r2SCAN meta-GGA run on Cu2VTe2S2 [Cmm2] (remark: doubtful: it includes the strain energy of another functional's geometry) finished: formation enthalpy = -0.4 eV per atom
DFT (PBEsol) run on TiSi2C3 [No. 156] finished: formation enthalpy = -0.1 eV per atom
RPA@r2SCAN run on VRh [Cmmm] finished: formation enthalpy = -0.5 eV per atom
MACE-MPA-0+D3(BJ) (machine-learned potential) run on Ti3SnO8 [No. 71] finished: formation enthalpy = -2.9 eV per atom
DFT-LDA run on TiZr4Zn3 [P4/mmm] (remark: doubtful: it includes the strain energy of another functional's geometry) finished: formation enthalpy = -0.2 eV per atom
MACE-MPA-0 (machine-learned potential) run on Sc2TiZn [P4/mmm] finished: formation enthalpy = -0.1 eV per atom
SOGGA run on Ba2AuCu2 [No. 166] finished: formation enthalpy = -0.1 eV per atom
SCAN run on Cu2Al2SeSTe2 [C2] (remark: doubtful: it includes the strain energy of another functional's geometry) finished: formation enthalpy = -0.6 eV per atom
DFT (PBEsol) run on PdAg3N [Pm-3m] finished: formation enthalpy = 0.5 eV per atom
r2SCAN meta-GGA run on Zn2HfSnO6 [No. 146] finished: formation enthalpy = -2.3 eV per atom
r2SCAN meta-GGA run on double perovskite Ba2InTaO6 finished: formation enthalpy = -3.0 eV per atom
SevenNet-0 (machine-learned potential) run on Zr3TeSe2 [No. 155] finished: formation enthalpy = -1.1 eV per atom
PET-OMat-S (machine-learned potential) run on In4B3Sb3As4 [No. 160] finished: formation enthalpy = 0.3 eV per atom
MACE-MPA-0 (machine-learned potential) run on Mg3ZnO4 [No. 6] finished: formation enthalpy = -2.5 eV per atom
HSE06 hybrid DFT run on wurtz-stannite AgCd2GaSe4 finished: formation enthalpy = -0.7 eV per atom
DFT-LDA run on Cd2Sn2As2BiSb [No. 5] finished: formation enthalpy = 0.0 eV per atom